First-principles data

## Fe₆AlSi (space group P4/mmm)
r2SCAN results
bulk resistivity times mean free path along the axis where the product is largest: 15.0 ×10⁻¹⁶ Ω m²
spin polarization P of the electric current: 61 %

## Ta4FeGe (space group P4/mcc)
r2SCAN results
bulk resistivity times mean free path along the axis where the product is largest: 38.8 ×10⁻¹⁶ Ω m²

## Sr₄InGe (space group C2/c)
r2SCAN results
bulk resistivity times mean free path along the axis where the product is largest: 149 ×10⁻¹⁶ Ω m²
spin polarization P of the electric current: -7 %

## Ca2Au6Sn (space group P-3m1)
r2SCAN results
bulk resistivity times mean free path along the axis where the product is largest: 25.7 ×10⁻¹⁶ Ω m²

## MoCoNi (space group Imm2)
r2SCAN results
bulk resistivity times mean free path along the axis where the product is largest: 16.5 ×10⁻¹⁶ Ω m²

## SrCa₂Mg₃ (space group P4/mmm)
r2SCAN results
bulk resistivity times mean free path along the axis where the product is largest: 13.7 ×10⁻¹⁶ Ω m²

## Sc₂Rh₃Si₅ (space group C2/c)
r2SCAN results
bulk resistivity times mean free path along the axis where the product is largest: 44.5 ×10⁻¹⁶ Ω m²

## Nb2NiTe5 (space group Cmcm)
r²SCAN+rVV10 results
bulk resistivity times mean free path along the axis where the product is largest: 659 ×10⁻¹⁶ Ω m²

## Hf₄NiAuP₂ (space group Pm)
r2SCAN results
bulk resistivity times mean free path along the axis where the product is largest: 56.0 ×10⁻¹⁶ Ω m²

## CuAg₂Al₆ (space group Immm)
r2SCAN results
bulk resistivity times mean free path along the axis where the product is largest: 15.3 ×10⁻¹⁶ Ω m²

## Y₄IrPd₃ (space group Pmm2)
r2SCAN results
bulk resistivity times mean free path along the axis where the product is largest: 29.2 ×10⁻¹⁶ Ω m²

## Ca₂Ni₁₂Ge₇ (space group P-6)
r2SCAN results
bulk resistivity times mean free path along the axis where the product is largest: 27.3 ×10⁻¹⁶ Ω m²

## Zr₉O₂N₄ (space group P-3c1)
r2SCAN results
bulk resistivity times mean free path along the axis where the product is largest: 27.8 ×10⁻¹⁶ Ω m²

## Ca₃ScSe₄ (space group Cmmm)
r2SCAN results
bulk resistivity times mean free path along the axis where the product is largest: 34.1 ×10⁻¹⁶ Ω m²
spin polarization P of the electric current: 3 %

## Zr₃SnS (space group Pnma)
r2SCAN results
bulk resistivity times mean free path along the axis where the product is largest: 43.8 ×10⁻¹⁶ Ω m²

## SmCo₂Al₈ (space group Pbam)
r2SCAN results
bulk resistivity times mean free path along the axis where the product is largest: 58.3 ×10⁻¹⁶ Ω m²

## ScMnCoSi₂ (space group I-4m2)
r2SCAN results
bulk resistivity times mean free path along the axis where the product is largest: 24.3 ×10⁻¹⁶ Ω m²
spin polarization P of the electric current: 55 %

## LaCu₁₁Al (space group C2/m)
r2SCAN results
bulk resistivity times mean free path along the axis where the product is largest: 20.6 ×10⁻¹⁶ Ω m²

## CrMn4Co10Si5 (space group R-3m)
r2SCAN results
bulk resistivity times mean free path along the axis where the product is largest: 44.4 ×10⁻¹⁶ Ω m²
spin polarization P of the electric current: 100 %

## HfNbPt₄ (space group C2/m)
r2SCAN results
bulk resistivity times mean free path along the axis where the product is largest: 23.9 ×10⁻¹⁶ Ω m²

## Y₆AsP₂Te₃ (space group C2/m)
r²SCAN+rVV10 results
bulk resistivity times mean free path along the axis where the product is largest: 44.3 ×10⁻¹⁶ Ω m²

## Pd₅GeSb (space group P4/mmm)
r2SCAN results
bulk resistivity times mean free path along the axis where the product is largest: 17.3 ×10⁻¹⁶ Ω m²

## La₂Ir₃PtP₄ (space group P-4m2)
r2SCAN results
bulk resistivity times mean free path along the axis where the product is largest: 41.5 ×10⁻¹⁶ Ω m²

## TiNb3Mn8 (space group Cm)
r2SCAN results
bulk resistivity times mean free path along the axis where the product is largest: 42.1 ×10⁻¹⁶ Ω m²
spin polarization P of the electric current: 17 %